Computed values

At the r2SCAN level, the (100) surface plane of tungstic oxide in P2/c (remark: may be polar) shows a surface energy γ of 2.30 J/m2. According to r²SCAN+rVV10, the (100) surface plane of cadmium zinc arsenide CdZnAs4 in P21/c has a surface energy γ of 0.48 J/m2. At the r2SCAN level, the (0001) surface plane of magnesium aluminum nitride Mg3Al3N5 in R3m (remark: may be polar) shows a surface energy γ of 2.05 J/m2. At the r2SCAN level, the (110) surface plane of AlCdNaS4Sr in Pc shows a surface energy γ of 0.41 J/m2. At the r²SCAN+rVV10 level, the (001) surface of Cs3(P2O2F10)(PF6) in P-1 shows a surface energy γ of 0.14 J/m2. At the r2SCAN level, the (103) surface plane of ZrPd2 intermetallic in I4/mmm shows a surface energy γ of 1.83 J/m2. According to r2SCAN, the (110) surface plane of CuLiS4SiSr in Pc (remark: perhaps lowered by a distortion) has a surface energy γ of 0.42 J/m2. At the r2SCAN level, the (101) surface plane of CaLaN3Nb2O3 in Pm shows a surface energy γ of 1.38 J/m2.